* CuPt-ordered GaInSb2: HSEsol formation enthalpy -0.19 eV/atom